Simulation summary

r²SCAN predicts that the Ge–N complex (Ge_Al–N_i) in wurtzite aluminum nitride (charge +1, Cs symmetry, local vibrational mode: the only one, mainly a stretch of N-N) has a harmonic ¹⁴N → ¹⁵N isotope shift for the defect N atom of -20.5 cm^-1 and a change in harmonic vibrational wavenumber when one ¹⁴N lying 1.35 Å from the defect's nitrogen is replaced by ¹⁵N of -21.8 cm^-1. r²SCAN predicts that the Ca–F complex (Ca_Ga–F_N) in wurtzite gallium nitride (space group P6_3mc) (charge +1, Cs symmetry, local vibrational mode: the only one, mainly a stretch of Ca-F, in a phonon gap) (remark: its lab check passed, but had no case like this) has an isotope shift of the harmonic wavenumber (⁴⁴Ca in place of ⁴⁰Ca at a Ca 2.21 Å from the defect's F) of -5.6 cm-1. r²SCAN predicts that the N–Si complex (N_O–Si_Y) in C-type yttria (charge +3, C1 symmetry, local vibrational mode: the 5th highest of 5, shared by the defect's Si and N) (remark: its lab check passed, but had no case like this) has a harmonic ¹⁴N → ¹⁵N isotope shift for the defect N atom of -16.1 cm^-1 and a ²⁸Si→³⁰Si isotope shift of the harmonic frequency for the defect's Si atom of -4.2 cm^-1. r²SCAN gives Si on In's site next to interstitial O in bixbyite In2O3 (space group Ia-3) (charge -1, C1 symmetry, local vibrational mode: the 5th highest of 6 found about its light atoms, mostly of atoms other than the defect's Si and O) (remark: its lab check passed, but had no case like this; further local modes may be missing) a ν_harm(¹⁸O) − ν_harm(¹⁶O) for isotopic substitution of the defect O of -0.8 cm^-1 and an isotopic shift in harmonic frequency on substituting ¹⁸O for ¹⁶O at a site 2.48 Å from the defect's O of -23.5 cm^-1. r²SCAN gives the vacancy–H complex (Va_Te–H_i) in cubic cadmium telluride (charge +1, C2v symmetry, local vibrational mode: the 3rd highest of 3, a bend or wag of H across its bonds to Cd and Cd) a H→D isotope shift of the defect's harmonic vibrational frequency of -147.9 cm^-1 and a H/D wavenumber ratio in the harmonic approximation on deuteration of the defect of 1.411. r²SCAN gives the N–Si complex (N_P–Si_Ga) in 3C-gallium phosphide (charge -1, Cs symmetry, local vibrational mode: the 7th highest of 8, in a phonon gap) (remark: its lab check passed, but had no case like this) a ²⁸Si→³⁰Si isotope shift of the harmonic frequency for the defect's Si atom of -2.1 cm^-1. r²SCAN predicts that the Ga–Si complex (Ga_As–Si_As) in zinc-blende gallium arsenide (charge -1, Cs symmetry, local vibrational mode: the 3rd highest of 3) (remark: the structure may be metastable in r2SCAN; a nearby empty level may soften the modes too much) has a ²⁸Si→³⁰Si isotope shift of the harmonic frequency for the defect's Si atom of -8.2 cm^-1. r²SCAN predicts that the N–P complex (N_Se–P_Se) in 2H-tungsten diselenide (2H polytype, at the measured lattice, charge 0, C1 symmetry, local vibrational mode: the 2nd highest of 7) has a harmonic ¹⁴N → ¹⁵N isotope shift for the defect N atom of -19.0 cm^-1. r²SCAN gives the N–Se complex (N_S–Se_S) in molybdenite (molybdenum disulphide) (space group P6_3/mmc) (2H polytype, at the measured lattice, charge 0, C1 symmetry, local vibrational mode: the 3rd highest of 4) a harmonic ¹⁴N → ¹⁵N isotope shift for the defect N atom of -17.4 cm^-1. r²SCAN predicts that the vacancy–H complex (Va_Ge–H_i) in α-quartz germania (space group P3_121) (charge -1, C1 symmetry, local vibrational mode: the 2nd highest of 5, a bend or wag of H across its bond to O) has a harmonic wavenumber shift Δν for ¹⁸O-for-¹⁶O substitution at one oxygen atom 1.02 Å from the defect's hydrogen of -4.7 cm^-1. r²SCAN gives the Si–Sr complex (Si_La–Sr_La) in hexagonal lanthana (charge 0, C1 but nearly Cs symmetry, local vibrational mode: the 3rd highest of 4, mainly a stretch of O-Si) (remark: its lab check passed, but had no case like this) a ²⁸Si→³⁰Si isotope shift of the harmonic frequency for the defect's Si atom of -4.5 cm^-1. r²SCAN predicts that the Si–O complex (Si_Zr–O_i) in m-zirconium dioxide (charge -2, at a 3-fold site of O, C1 symmetry, local vibrational mode: the 3rd highest of 3) (remark: its lab check passed, but had no case like this; may lie within the host's longitudinal optical band) has a ²⁸Si→³⁰Si isotope shift of the harmonic frequency for the defect's Si atom of -6.9 cm^-1.